With DFT (r2SCAN), we obtain for Mg5Au2Zn (Pbam) an Au 5d PDOS per atom integrated over occupied states of 9.8, an occupied Au 5d band centre relative to E_F of -5.09 eV, a Zn 3d PDOS per atom integrated over occupied states of 10 and an occupied Zn 3d band centre relative to E_F of -7.70 eV.

With r2SCAN+rVV10, we obtain for Nb2CrTe6 (C2/m) a Cr 3d PDOS per atom integrated over occupied states of 4.9, an occupied Cr 3d band centre relative to E_F of -1.94 eV, a Nb 4d PDOS per atom integrated over occupied states of 4.2, an occupied Nb 4d band centre relative to E_F of -2.51 eV, a Te 5s PDOS per atom integrated over occupied states of 1.8 and an occupied Te 5s band centre relative to E_F of -11.17 eV.